Calculated properties

the aqueous cleavage of the Ge-N bond of Ge(OH)3-NH2 (a cluster model of the oxidised surface of a nitride of Ge) by acid hydrolysis with H3O⁺, 3 further explicit waters, etchant at 1 mol/L, associative path by LC-ωPBE-D3(BJ)/SMD//B3LYP-D4 (remark: this method missed its lab check) → overall free-energy barrier ΔG‡ (25 °C, largest climb from the reactants or any earlier minimum) 47.2 kJ mol⁻¹, base-10 logarithm of the per-bond Eyring rate in s⁻¹ at 25 °C and an etchant concentration of 1 mol L⁻¹ 4.5
the gas-phase ligand exchange TiF4 + BCl3 → TiClF3 + BCl2F by transition-state theory with Eckart tunneling on ωB97M-V//ωB97X-D3(BJ) (remark: not checked against measurements; part of the path wasn't followed, so the barrier may be higher) → log10 of the bimolecular rate constant in cm³/(molecule·s) at 100 °C (high-pressure limit) -16.0, log10 of the bimolecular rate constant in cm³/(molecule·s) at 200 °C (high-pressure limit) -15.5, log10 of the bimolecular rate constant in cm³/(molecule·s) at 300 °C (high-pressure limit) -15.1, log10 of the bimolecular rate constant in cm³/(molecule·s) at 400 °C (high-pressure limit) -14.8
SiCl₃I_ads → SiCl₃_ads + I_ads on silicon-terminated TaSi₂(101̄2) by optB88-vdW//rev-vdW-DF2 (remark: the same calculation in rev-vdW-DF2 missed its lab check) → activation energy from the adsorbed reactant 0.30 eV, apparent activation energy relative to the gas-phase reactant -0.31 eV
TiN(111), with a full layer of O in the places of the next N, after adsorbing 6.5 Cl per nm², reaction HCl(g) → Cl(surface) + 1/2 H2(g), 0.93 nm² surface cell by rev-vdW-DF2//r²SCAN+rVV10 (remark: not checked against measurements; a rebuilt layer, which a real surface needn't reach) → ΔEr averaged over coverage from 0 to this value -0.61 eV
diamond cubic Si [Fd3̄m], interstitial Tc, total magnetic moment 1 μB for q = 0 and 2 μB for q = -1 by HISS → generalized coordinate change ΔQ, charge states 0/-1 0.43 amu^½ Å, largest shift in atomic position between the relaxed 0 and -1 charge states 0.02 angstrom
amorphous InGaO_x (In/Ga = 3/1), O atom (bonded to 3 In and 1 Ga at 1.88 to 2.20 Å), quenched, defect-free, sample ID 3 by HSE06 on r²SCAN geometries (remark: such values missed their lab check; a learned potential made the glass) → C_Q(¹⁷O) 3.03 MHz
initially bare Ge(100), with buckled dimers (p(2×2)), after adsorbing 6.3 F per nm², removal of one surface atom as GeF2(g), 1.28 nm² cell by r²SCAN+rVV10 (remark: not checked against measurements; an upper bound) → minimum removal energy over the sites sampled, any ligands coming from the surface 2.93 eV
gas-phase ligand exchange Ir(acac)(CO)2 + SiH(CH3)3 → IrH(CO)2 + Si(CH3)3(OC(CH3)(CHC(CH3)(O))), acac: acetylacetonate by transition-state theory with Eckart tunneling on PW6B95-D3(BJ)//ωB97X-D3(BJ) (remark: not checked against measurements) → log10 of the bimolecular rate constant in cm³/(molecule·s) at 100 °C (high-pressure limit) -30.3, log10 of the bimolecular rate constant in cm³/(molecule·s) at 200 °C (high-pressure limit) -27.1, log10 of the bimolecular rate constant in cm³/(molecule·s) at 300 °C (high-pressure limit) -25.1, log10 of the bimolecular rate constant in cm³/(molecule·s) at 400 °C (high-pressure limit) -23.6
wurtzite GaN [P6₃mc], interstitial Ni, total magnetic moment 1 μB for q = +1 and 0 μB for q = 0 by HSE06 + one-dimensional multiphonon theory (remark: from an extrapolated curve; depends on where the coupling is taken; such values missed their lab check badly, and real capture can be far faster) → direct MPE hole capture cross section at 300 K (initial charge 0) 2.1e-22 cm², direct MPE hole capture cross section at 150 K (initial charge 0) 3.1e-23 cm², direct MPE hole capture cross section at 450 K (initial charge 0) 1.9e-21 cm², hole trapping coefficient at 300 K via direct multiphonon emission, trap charge state 0 prior to capture 2.1e-15 cm³/s, thermal activation energy of σp near 300 K, hole capture by the defect in charge state 0 0.11 eV
monoclinic HfO₂, Re atom occupying a Hf lattice site, total magnetic moment 1 μB for q = -4 and 0 μB for q = -5 by HISS (remark: an unsure charge correction; such values missed their lab check) → E(q = -4, Req of q = -5) − E(q = -4, Req of q = -4) 0.88 eV, Huang-Rhys parameter for charge state -4, from the relaxed geometry of charge state -5 24, 1D effective phonon energy ħΩ, charge -4, -4/-5 CCD 30 meV, E(q = -5, Req of q = -4) − E(q = -5, Req of q = -5) 0.84 eV, Huang-Rhys parameter for charge state -5, from the relaxed geometry of charge state -4 22, 1D effective phonon energy ħΩ, charge -5, -4/-5 CCD 29 meV
bare α-Al2O3(0001), ordered monolayer of the amine C18H39N (R-NH2 → RNH2*, R = octadecyl), 2.56 molecules per nm², 1 per cell by rev-vdW-DF2 (remark: not checked against measurements) → ΔE_rxn per molecule (vs uncoated surface + gas, negative if favourable) -3.25 eV, area-normalized reaction energy with respect to the uncoated substrate and the vapor (negative values favorable) -8.3 eV/nm²
RhSi [Pnma], O diffusing interstitially, parallel to [010], where diffusion is fastest, H₂O and H₂ partial pressures of 1 bar each, dilute-solution approximation, ignoring compound formation by PBEsol + harmonic transition-state theory on rescaled r²SCAN geometries and vibrations (remark: not checked against measurements; rough, as the barrier is comparable to kT) → log₁₀[Φ/(atoms m⁻¹ s⁻¹)] at 100 °C -19.6, log₁₀[Φ/(atoms m⁻¹ s⁻¹)] at 400 °C -1.9, log₁₀[Φ/(atoms m⁻¹ s⁻¹)] at 800 °C 6.4
reaction MoCp2Cl2* + Al* → MoCp2Cl* + AlCl* on Mo(110) by r²SCAN+rVV10//rev-vdW-DF2 (remark: this method puts whole depositions too far uphill) → ΔE_rxn (species adsorbed separately) -3.11 eV
AsGa [F4̄3m], 90° Shockley partial dislocation, Burgers vector 1/6⟨112⟩, line along ⟨110⟩, glide plane (111), core structure: glide set, with the double-period reconstruction, dipole array with cores 20 Å apart by DFT (r2SCAN) (remark: not checked against measurements) → shortest Ga–As bond in the Ga dislocation core 2.40 angstrom, length of the most extended gallium–arsenic bond at the gallium core 2.60 angstrom, d_Ga-Ga (Ga core) 2.47 angstrom
gas-phase DEA channel C₂H₃ + e⁻ → CH₂ + CH⁻, parent molecule: vinyl radical by PBE0-D3(BJ)//ωB97X-D3(BJ) (remark: not checked against measurements) → 0 K thermochemical threshold energy 5.78 eV
α-cristobalite SiO2(101) with 4.9 single silanols per nm², etch step (*NH)2(*O)SiF + H2O(g) → (*NH)2SiF(OH) + *OH (H2O breaking the Si-O back bond; NH in place of two of the site's O neighbours), 1.63 nm² cell by r²SCAN+rVV10 (remark: charges from the smooth valence density) → total Bader charge Q of the gas-derived atoms in the TS structure -0.07 e, net charge of the gas-derived atoms from Bader analysis of the adsorbed product state -0.12 e
amorphous indium gallium zinc oxide with an atomic ratio of In:Ga:Zn = 1:1:4, In atom (bonded to 4 O; to 5 O without the defect; 2.50 Å from the defect) at an O vacancy holding one H (charge +1; as H on metal; the missing O was bonded to 1 In, 1 Ga and 2 Zn; nearest metals Ga at 1.9 Å, Zn at 2.0 Å, In at 2.5 Å, Zn at 2.6 Å and Zn at 3.3 Å) by DFT (r2SCAN) (remark: not checked against measurements; a learned potential made the glass; without the cell's charged background, about 0.2 eV higher per unit of positive charge; with the core hole its sign may differ) → In 1s binding energy shift in the initial-state approximation, relative to the In mean in the pristine film 0.09 eV, defect-induced initial-state shift in the In 1s binding energy of the same atom 0.37 eV
coincidence interface of Rh(111) with N-terminated TiN(111), 16:13 heterointerface supercell, azimuthal angle 13.9°, misfit strain of -0.4% and -0.4% accommodated in TiN by DFT (PBEsol) (remark: the same calculation in r2SCAN missed its lab check; an idealized interface) → adhesion work 2.64 J/m²
aqueous half-reaction [Sn(OH)3(H2O)3]⁺ + 2 H⁺ + 2 e⁻ ⇌ [Sn(OH)(H2O)3]⁺ + 2 H2O by PBE0-D3(BJ)/SMD//B3LYP-D4 with 12 explicit outer waters (remark: the method's mean absolute error on like measurements is 0.19 V; a structure keeps a stray imaginary mode) → E°_red (vs. SHE) 0.21 V
epitaxial Al₀.₅Ga₀.₅N constrained to the in-plane lattice of its GaN(0001) substrate, mean line of the regular N atoms inside the GaN in a stack by PBEsol on HSE06 geometries (remark: one small model of the interface; the alloy is an ordered stand-in) → RMS deviation of per-atom initial-state N 1s shifts from their mean 0.04 eV
vacancy-compensated Lu-doped Pca2₁ Hf₀.₅Zr₀.₅O₂, Lu on 6.25% of cation sites and vacancies on 1.56% of O sites, (001) film, εxx = εyy = 0%, single SQS cell (Hf₁₅Zr₁₅Lu₂O₆₃) by r²SCAN+rVV10 → mean Bader charge on Lu atoms 2.21 e, mean Bader charge on Hf atoms 2.73 e, mean Bader charge on Zr atoms 2.69 e, mean Bader charge on O atoms -1.36 e
gaseous B(CH2Ph)Cl, name: (benzyl)chloroboron by ωB97M-V//ωB97X-D3(BJ) (remark: not checked against measurements) → IP_ad (cation rearranges during geometry optimization) 6.09 eV
amorphous Al2O3 on amorphous Si3N4, O atom (bonded to 4 Al at 1.80 to 1.98 Å; 2.4 Å into the amorphous Al2O3 from the interface) in a stack by r²SCAN ΔSCF on HSE06 geometries (remark: atoms' shifts narrowly missed their lab check; one small model of the interface) → O 1s binding energy shift relative to the average inside the amorphous Al₂O₃ 0.52 eV
BPSG with an atomic ratio B:P:Si = 3:2:14 (modeled as Si₂₈B₆P₄O₇₅), reaction P-O + H2 → P-H + H-O of one molecule with one P-O bond, lowest value found among bonds of this type by PBE0-D3(BJ) on r²SCAN+rVV10 geometries (remark: barely checked against measurements; the glass is a bond-switching model; probably about 0.2 eV too low, to judge by coupled cluster on molecules; a higher saddle may lie on the way; the H passes by way of another atom) → transition-state energy relative to the gas-phase molecule and pristine glass 0.91 eV
Ir(111) with 1.0 F/nm² on the terrace, etch step *IrF4 + *F → IrF5(g) (the Ir is an adatom, and takes F from the terrace), 1.02 nm² surface cell by rev-vdW-DF2//r²SCAN+rVV10 (remark: not checked against measurements; a higher saddle may lie on the way; other bonds change too) → kinetic barrier 0.77 eV, reverse activation barrier relative to the adsorbed products 0.43 eV
the reaction WCl2* → WCl* + Cl* on Si-terminated tetragonal WSi2(112) by harmonic transition-state theory on rev-vdW-DF2 (remark: this method missed its lab check on barriers) → 200 °C forward rate constant, log10(k/s⁻¹) 12.2, 300 °C forward rate constant, log10(k/s⁻¹) 12.3, 400 °C forward rate constant, log10(k/s⁻¹) 12.3, base-10 logarithm of the per-site reverse rate constant in s⁻¹ at 300 °C and unit coverages 8.6
amorphous GaZnO_x (Ga/Zn = 1/1), O atom (bonded to 1 Ga and 3 Zn at 1.90 to 2.22 Å), quenched, defect-free, sample ID 1 by DFT (r2SCAN) (remark: such values missed their lab check; a learned potential made the glass) → C_Q(¹⁷O) -3.35 MHz, electric field gradient asymmetry parameter 0.34
wurtzite-phase ZnO(0001) ALD starting surface with 5.6 bridging hydroxyls (OH) per nm², reaction O-H* + Hf(NMe2)4 → O-Hf(NMe2)3* + HNMe2 (first ligand exchange), 1.08 nm² surface cell by transition-state theory on HSE06-D3(BJ)//r²SCAN+rVV10 (remark: r2SCAN+rVV10 missed its lab check on barriers; the polar slab has an unscreened field) → log10 of the rate constant in s⁻¹ from the adsorbed state at 100 °C 11.1, log10 of the rate constant in s⁻¹ from the adsorbed state at 200 °C 11.4, log10 of the rate constant in s⁻¹ from the adsorbed state at 300 °C 11.6, log10 of the rate constant in s⁻¹ from the adsorbed state at 400 °C 11.8
aqueous cleavage of the Si-O bond of SiH-O at a corner of the cage Si4O6, whose other corners bear H (a cluster model of hydrogen silsesquioxane) by HF2⁻, explicit solvation by 3 further H2O, 1 mol dm⁻³ etchant, by an associative mechanism by r²SCAN-D4/SMD//B3LYP-D4 (remark: this method missed its lab check; no saddle was found, so a constrained structure stands in for it) → free energy of the Si–F bond-forming transition state TS1 relative to the isolated reactants at 25 °C 29.8 kJ mol⁻¹
SiV₃ [Pm3̄n], Si randomly substituted for V, V-site fraction 8%, overall site fraction 6.2/100 by DFT (PBEsol) → typical Si–Si nearest-neighbor distance 2.67 angstrom, typical dNN(Si→V) 2.54 angstrom, typical V–V nearest-neighbor distance 2.31 angstrom
CaF2 [Fm-3m], Ti on Ca's site by hybrid DFT (HSE06) (remark: this method missed its lab check) → highest stable charge state 2 e
the gas-phase reaction Ti(NMe2)(OMe)3 → TiH(OMe)3 + MeN=CH2 by transition-state theory on r²SCAN-D4//PBE0-D3(BJ) (remark: not checked against measurements; the saddle lies below the separated products) → log10[k∞(200 °C)/s⁻¹] -8.4, log10[k∞(300 °C)/s⁻¹] -4.7, log10[k∞(400 °C)/s⁻¹] -2.0